DFT results

We ran HSE06 on HgCaO2 in #166 and found that its theoretical bandgap energy is 3.81 eV.
When the (102) facet of Sn2ZnMgAs4 in #82 is calculated with r²SCAN, the surface energy γ is 0.69 J/m2.